| compound | symmetry | system | theory | remark | result |
|---|---|---|---|---|---|
| niobium dioxide fluoride (NbO$_{2}$F) | P4mm | - | r2SCAN meta-GGA | - | volume 18.4 A^3/atom |
| HfTiMn3SiH3 | R3m | - | DFT (PBEsol) | - | highest magnetic moment on any atom 1.08 Bohr magnetons; spontaneous magnetization 0.00 T; unsigned degree of spin polarisation at E$_{F}$ 0.00 %; energy change from FM to the most stable non-FM ordering -7 meV per magnetic atom |
| NbMnSi | Pnma | double counting: fixed, bands: r2scan, kelvin: 600 | r2SCAN+DMFT at 600 K with a fixed double counting | - | smaller of the magnetic-ion shares of the valence and conduction band edge states in DMFT, taken as 0 when no gap exists or a wide band sets it 0.00 % |
| LaYIrO$_{5}$ | Pnma | - | r2SCAN meta-GGA | the magnetic order is undecided | total magnetic moment per atom 0.00 Bohr magnetons per atom |
| Y$_{2}$PtO$_{5}$ | C2/m | - | r2SCAN meta-GGA | - | formation energy from the elements -2.63 eV atom⁻¹ |
| CoSb$_{2}$Te$_{5}$ | P1 | - | r2SCAN+rVV10 | - | total magnetic moment per atom 0.00 Bohr magnetons per atom |
| HgNbSe$_{3}$ | P1 | - | r2SCAN+rVV10 | - | density ρ 6.70 g/cm^3; energy above the convex hull of competing phases 51 meV/atom; cohesive energy per atom 3.78 eV atom⁻¹; total density of states (TDOS) at E$_{F}$ 0.21 per eV per atom |
| Cu2MoO5 | P-1 | - | r2SCAN+U | not an altermagnet | spin polarisation of the current along its most favourable direction 0.00 %; max. AM spin splitting 0.00 eV; average AM spin splitting 0.000 eV |
| K$_{2}$SiB$_{6}$As | R$\bar{3}$m | - | r2SCAN meta-GGA | - | volume 16.2 A^3/atom |
| MnRuO$_{4}$ | I4$_{1}$md | - | r2SCANh | - | computed min. direct gap 1.06 eV; density ρ 6.21 g/cm^3; energy above the convex hull of competing phases 4 meV/atom |
| (101)-oriented Fe$_{2}$CuBe$_{2}$Al surface | P4/mmm | - | r2SCAN meta-GGA | - | work function Φ 4.20 eV |
| CoRu$_{7}$ | P$\bar{6}$m2 | - | r2SCAN meta-GGA | - | shear elastic modulus 175 GPa; elastic modulus 442 GPa |